Simulation summary

crystal & symmetry & functional & result \\
\hline
Zr3TiNb2N6 & C2/m & HSE06 & calculated E_gap 0.00 eV \\
Au2AgCu2Sn & P-4m2 & PBEsol & heat of formation 0.16 eV/atom \\